r2SCAN gives an O atom (bonded to 3 In and 1 Zn at 1.98 to 2.28 Å) in amorphous oxide with a metal composition of In:Ga:Zn = 2:1:1 (non-defective cell, melt-quench realization 8) (remark: such values missed their lab check; a learned potential made the glass) a ¹⁷O quadrupole coupling constant (C_Q) of 1.72 MHz and an electric-field-gradient (EFG) asymmetry η of 0.56.

HSE06 predicts that Mg on Ti's site next to interstitial H in tetragonal SrTiO3 in I4/mcm (charge 0, spin 1/2, about C1 symmetry, nucleus: O with 1 Ti at 2.02 Å, 1 Mg at 2.05 Å and 3 Sr at 2.77 to 2.81 Å, with the most spin) (remark: this charge is never the stable one; some of the distortion may be the host's own) has a ¹⁷O principal hyperfine coupling constant (smallest in magnitude) of 72.8 MHz, a ¹⁷O A-tensor eigenvalue of intermediate magnitude of 73.8 MHz, a ¹⁷O A-tensor eigenvalue of largest magnitude of -263 MHz and a core-polarization contribution to the ¹⁷O isotropic hyperfine coupling constant of 96.0 MHz.

LDA on r²SCAN+rVV10 geometries predicts that a substrate-free Hf0.5Zr0.5O2 film 5 cation layers thick, cut parallel to the (101) plane of the tetragonal P42/nmc crystal (indices defined for lattice constants 3.6, 3.6, 5.2 Å, hafnium and zirconium occupying alternate planes, double-sided adsorption with 1 HCl per side in a 45 Å² cell) (remark: not checked against measurements; the bare film is only metastable) has an E_ads per HCl on the clean slab (negative if exothermic) of -2.214 eV.

HSE06 on r²SCAN geometries predicts that an O atom (bonded to 1 Ga and 2 Zn at 1.80 to 1.92 Å) in amorphous oxide with a metal composition of In:Ga:Zn = 2:1:3 (non-defective cell, melt-quench realization 7) (remark: such values missed their lab check; a learned potential made the glass) has a ¹⁷O quadrupole coupling constant (C_Q) of 5.37 MHz.

PBEsol (partly with r²SCAN force constants) + T-matrix predicts that substitutional molybdenum (Mo_Ge) in diamond-cubic Ge in #227 (charge q = 0, 2S = 2) (remark: not checked against measurements; leaves out scattering by the defect's spin or reorientation; from a small supercell, whose images affect the defect strongly; the host's gap nearly or wholly closes in this functional) has a lowest phonon resonance frequency (sharp or broad resonance) in the scattering phase shifts of 1.7 THz.

r²SCAN + Landauer transport gives P_Co at the Σ3 (112)[1-10] STGB in fluorite-type CoSi2 (2.89 solutes per nm² of boundary) (remark: this method missed its lab check on pure metals' clean boundaries; the solute changed the boundary's structure; may not be converged) a solute-induced increase in specific grain boundary resistance of 0.4 fΩ m², an AR of 2.10 fΩ m², an average probability of electron reflection of 63.1 % and an areal Landauer conductance of 0.2997 ×10¹⁵ S/m².

optB88-vdW//rev-vdW-DF2 predicts that the reaction Ir(EtCp)(chd)* → Ir(chd)* + (EtCp)* on Ir(111) precovered with 5.6 CO per nm² (1.61 nm² cell, chd: 1,3-cyclohexadiene) (remark: the same calculation in rev-vdW-DF2 missed its lab check on clean surfaces' barriers; any barrier to entering the layer is left out; DFT didn't follow the whole path; the saddle is mainly another motion than the bond's breaking) has a TS energy vs. gas-phase reactant of -0.67 eV.

r²SCAN+rVV10 predicts that a slab model of the monoclinic ZrO2 (-111) surface (P21/c, free-standing, 6 cation layers) (bare, 1 Si replacing Zr per 44 Å² cell, dopants in the middle layers of the film) (remark: not checked against measurements) has an average change in bond vectors upon doping, cation layer 1 counted inward from the surface, mean over both sides of 0.08 Å, an average change in bond vectors upon doping, cation layer 2 counted inward from the surface, mean over both sides of 0.12 Å and an average change in bond vectors upon doping, cation layer 3 counted inward from the surface, mean over both sides of 0.29 Å.